Calculations on Ti3MoRu2 in P-3m1 with DFT (PBEsol) yield a density ρ of 8.442 g/cm^3, a mean NN distance of 2.638 Å, a lattice parameter a of 4.343 Å, a cell length c of 10.64 Å and a d_avg (Ru site to first-shell neighbours) of 2.802 Å.
Calculations on Ta3HfC3Si in #160 with r2SCAN meta-GGA yield a density ρ of 12.65 g/cm^3, a mean NN distance of 2.274 Å, a lattice parameter a of 3.159 Å, a cell length c of 35.79 Å and an average distance from the Hf site to its 6 nearest neighbors of 2.293 Å.
With r2SCAN meta-GGA, we obtain for IrTi6S2 in #189 a density ρ of 6.599 g/cm^3, a mean NN distance of 2.554 Å, a lattice parameter a of 6.822 Å, a cell length c of 3.394 Å and an average distance from the Ir site to its 6 nearest neighbors of 2.489 Å.
With DFT (PBEsol), we obtain for InCoTiSc in #99 a density ρ of 6.543 g/cm^3, a mean NN distance of 2.672 Å, a lattice parameter a of 3.071 Å, a cell length c of 7.172 Å and an average distance from the Sc site to its 13 nearest neighbors of 2.989 Å.
With r2SCAN+D3(BJ), we obtain for manganous iodide (MnI2) in #12 a density ρ of 5.096 g/cm^3, a mean NN distance of 2.895 Å, a lattice parameter a of 7.147 Å, a b lattice parameter of 4.116 Å, a cell length c of 6.841 Å and a cell angle beta (conventional cell) of 90.14 deg. Experimentally, MnI2 (P-3m1) has a density of 5 g/cm³.
Calculations on RuHf4N4 in #87 with r2SCAN meta-GGA yield a density ρ of 13.06 g/cm^3, a mean NN distance of 2.172 Å, a lattice parameter a of 7.054 Å, a cell length c of 4.453 Å and an average distance from the Ru site to its 4 nearest neighbors of 2.295 Å.
With r2SCAN meta-GGA, we obtain for Al5IrNi2Co2 in #10 a density ρ of 7.748 g/cm^3, a mean NN distance of 2.472 Å, a lattice parameter a of 6.416 Å, a b lattice parameter of 2.917 Å, a cell length c of 6.440 Å and a cell angle beta (conventional cell) of 90.39 deg.
With DFT (PBEsol), we obtain for ZnRu4Mn3 in #166 a density ρ of 10.30 g/cm^3, a mean NN distance of 2.518 Å, a lattice parameter a of 4.161 Å, a cell length c of 20.45 Å and a d_avg (Mn site to first-shell neighbours) of 2.677 Å.